Computed values

When a Si atom (bonded to 3 H and N) of intact adsorbed SiH3(NEt2) on p(2×2) asymmetric-dimer reconstruction of clean Si(100) (adsorption density 0.85 nm⁻²) is calculated with r²SCAN ΔSCF on r²SCAN+rVV10 geometries (remark: not checked against measurements; at best metastable, as a reacted form is lower), the core-level Si 2p3/2 binding-energy shift (relative to Si bonded to 3 H and N in gaseous SiH3(NEt2)) is -0.34 eV, the initial-state part of the Si 2p3/2 shift (relative to Si bonded to 3 H and N in gaseous SiH3(NEt2)) is 1.93 eV and the final-state (screening) part of the Si 2p3/2 shift (relative to Si bonded to 3 H and N in gaseous SiH3(NEt2)) is -2.27 eV.
When a Si atom (in H3NSi3; bonded to H and N, and to 3 Ir of the surface) of reacted trisilylamine (split into H3NSi3 (on Ir) and 6 × H (on Ir)) on bare Ir(111) (coverage 0.98 per nm²) is calculated with r²SCAN ΔSCF on r²SCAN+rVV10 geometries (remark: not checked against measurements; other products may be lower), the core-level Si 2p3/2 binding-energy shift (relative to Si bonded to 3 H and N in gaseous SiH3(NSi2H6), after adding the adsorbate-free surface's work function) is -1.41 eV, the initial-state part of the Si 2p3/2 shift (relative to Si bonded to 3 H and N in gaseous SiH3(NSi2H6), after adding the adsorbate-free surface's work function) is 1.83 eV and the final-state (screening) part of the Si 2p3/2 shift (relative to Si bonded to 3 H and N in gaseous SiH3(NSi2H6), after adding the adsorbate-free surface's work function) is -3.24 eV.
We ran r²SCAN ΔSCF on r²SCAN+rVV10 geometries on a Si atom (bonded to 3 H and N, and to O of the surface) of intact adsorbed trisilylamine on bare amorphous InGaZnO4 (coverage 0.86 per nm²) (remark: not checked against measurements; one small patch, and a learned potential made the glass; at best metastable, as a reacted form is lower) and found that its core-level Si 2p3/2 binding-energy shift (relative to Si bonded to 3 H and N in gaseous SiH3(NSi2H6)) is -0.36 eV, its initial-state part of the Si 2p3/2 shift (relative to Si bonded to 3 H and N in gaseous SiH3(NSi2H6)) is 1.22 eV and its final-state (screening) part of the Si 2p3/2 shift (relative to Si bonded to 3 H and N in gaseous SiH3(NSi2H6)) is -1.58 eV.
When a Si atom (in C5H16NSi2; bonded to N and 3 C) of reacted SiMe3(NHSiMe3) (split into C5H16NSi2 (on W) and CH3 (on W)) on pristine W(110) (adsorption density 0.88 nm⁻²) is calculated with r²SCAN ΔSCF on r²SCAN+rVV10 geometries (remark: not checked against measurements; other products may be lower), the core-level Si 2p3/2 binding-energy shift (relative to Si bonded to N and 3 C in gaseous SiMe3(NHSiMe3), after adding the adsorbate-free surface's work function) is 0.07 eV, the initial-state part of the Si 2p3/2 shift (relative to Si bonded to N and 3 C in gaseous SiMe3(NHSiMe3), after adding the adsorbate-free surface's work function) is 1.84 eV and the final-state (screening) part of the Si 2p3/2 shift (relative to Si bonded to N and 3 C in gaseous SiMe3(NHSiMe3), after adding the adsorbate-free surface's work function) is -1.77 eV.
We ran PBEsol ΔSCF on r²SCAN+rVV10 geometries on a Si atom (bonded to N and 3 C) of intact adsorbed trimethyl(pyrrolidino)silane on hydroxylated m-HfO$_2$(-111) with terminal and bridging OH coverages of 2.3 and 2.3 nm⁻² (adsorption density 0.76 nm⁻²) (remark: not checked against measurements) and found that its core-level Si 2p3/2 binding-energy shift (relative to Si bonded to N and 3 C in gaseous SiMe3(NC4H8)) is 0.17 eV.
We ran r²SCAN ΔSCF on r²SCAN+rVV10 geometries on a Si atom (bonded to 2 Cl, and to N of the surface) of intact adsorbed SiCl2 on β-Si$_3$N$_4$ (0001) with surface densities of 6.0 nm⁻² for NH$_2$ and 6.0 nm⁻² for NH (adsorption density 0.67 nm⁻²) (remark: not checked against measurements; at best metastable, as a reacted form is lower) and found that its core-level Si 2p3/2 binding-energy shift (relative to Si bonded to 2 Cl in gaseous SiCl2) is -3.99 eV, its initial-state part of the Si 2p3/2 shift (relative to Si bonded to 2 Cl in gaseous SiCl2) is -2.51 eV and its final-state (screening) part of the Si 2p3/2 shift (relative to Si bonded to 2 Cl in gaseous SiCl2) is -1.48 eV.
When a Si atom (bonded to 2 N and 2 C) of intact adsorbed SiMe2(NMe2)2 on pristine Rh(111) (adsorption density 1.01 nm⁻²) is calculated with RPBE ΔSCF on r²SCAN+rVV10 geometries (remark: not checked against measurements; the hole is probably overscreened in this small cell), the core-level Si 2p3/2 binding-energy shift (relative to Si bonded to 2 N and 2 C in gaseous SiMe2(NMe2)2, after adding the adsorbate-free surface's work function) is 0.91 eV.
We ran PBEsol ΔSCF on r²SCAN+rVV10 geometries on a Si atom (in C3H9Si; bonded to 3 C, and to N of the surface) of the adsorbed product of the step SiMe3(NMe2) → SiMe3* + NMe2* on clean (10-10)-oriented AlN surface (adsorption density 1.08 nm⁻²) (remark: not checked against measurements; the product may have lower forms) and found that its core-level Si 2p3/2 binding-energy shift (relative to Si bonded to N and 3 C in gaseous SiMe3(NMe2)) is -0.14 eV.
When a Si atom (bonded to N and 3 C) of intact adsorbed SiMe3(NMe2) on bare C54-TiSi2(001) (coverage 0.64 per nm²) is calculated with RPBE ΔSCF on r²SCAN+rVV10 geometries (remark: not checked against measurements; the thin slab distorts; the surface is metastable, as it has a lower form; a bond of the surface opens; the hole is probably overscreened in this small cell), the core-level Si 2p3/2 binding-energy shift (relative to Si bonded to N and 3 C in gaseous SiMe3(NMe2), after adding the adsorbate-free surface's work function) is -0.46 eV.
We ran HSE06 ΔSCF on r²SCAN+rVV10 geometries on a Si atom (in C6H16NSi; bonded to N and 2 C, and to O of the surface) of the adsorbed product of the step O-H* + SiMe3(NEt2) → O-SiMe2(NEt2)* + CH4 on SiO$_2$ (amorphous, 4.1 surface OH per nm²) (adsorption density 0.69 nm⁻²) (remark: not checked against measurements; one small patch, and a learned potential made the glass; the surface is metastable, as it has a lower form; the product may have lower forms) and found that its core-level Si 2p3/2 binding-energy shift (relative to Si bonded to N and 3 C in gaseous SiMe3(NEt2)) is 1.21 eV.
When a Si atom (bonded to 3 O of the surface) of reacted SiH2 (split into Si (on O) and 2 × H (on Al)) on bare α-Al2O3(0001) (coverage 0.73 per nm²) is calculated with HSE06 ΔSCF on r²SCAN+rVV10 geometries (remark: not checked against measurements; other products may be lower), the core-level Si 2p3/2 binding-energy shift (relative to Si bonded to 2 H in gaseous SiH2) is -1.86 eV.
We ran RPBE ΔSCF on r²SCAN+rVV10 geometries on a Si atom (in SiH; bonded to H, and to 3 Ru of the surface) of reacted SiH3 (split into SiH (on Ru) and 2 × H (on Ru)) on pristine Ru(0001) (adsorption density 0.99 nm⁻²) (remark: not checked against measurements; other products may be lower) and found that its core-level Si 2p3/2 binding-energy shift (relative to Si bonded to 4 H in gaseous SiH4, after adding the adsorbate-free surface's work function) is -3.33 eV.
When a Si atom (in C2H6Si; bonded to 2 C, and to 2 Ru of the surface) of reacted SiMe3Cl (split into C2H6Si (on Ru), CH3 (on Ru) and Cl (on Al and Ru)) on clean (110)-oriented RuAl surface (adsorption density 1.00 nm⁻²) is calculated with PBEsol ΔSCF on r²SCAN+rVV10 geometries (remark: not checked against measurements; other products may be lower), the core-level Si 2p3/2 binding-energy shift (relative to Si bonded to 3 C and Cl in gaseous SiMe3Cl, after adding the adsorbate-free surface's work function) is -2.85 eV.
When a Si atom (bonded to 2 N and 2 C) of intact adsorbed SiMe2(NMe2)2 on clean monoclinic ZrO$_2$(-111) slab (adsorption density 0.75 nm⁻²) is calculated with r²SCAN ΔSCF on r²SCAN+rVV10 geometries (remark: not checked against measurements), the core-level Si 2p3/2 binding-energy shift (relative to Si bonded to 2 N and 2 C in gaseous SiMe2(NMe2)2) is 0.82 eV, the initial-state part of the Si 2p3/2 shift (relative to Si bonded to 2 N and 2 C in gaseous SiMe2(NMe2)2) is 1.94 eV and the final-state (screening) part of the Si 2p3/2 shift (relative to Si bonded to 2 N and 2 C in gaseous SiMe2(NMe2)2) is -1.12 eV.
When a Si atom (in C3H7Cl2Si; bonded to C and 2 Cl, and to O of the surface) of reacted Si(nPr)Cl3 (split into C3H7Cl2Si (on O) and Cl (on Mo)) on Mo(110), with half a layer of O in threefold hollows (2×1) (coverage 0.89 per nm²) is calculated with RPBE ΔSCF on r²SCAN+rVV10 geometries (remark: not checked against measurements; other products may be lower), the core-level Si 2p3/2 binding-energy shift (relative to Si bonded to C and 3 Cl in gaseous Si(nPr)Cl3, after adding the adsorbate-free surface's work function) is -1.30 eV.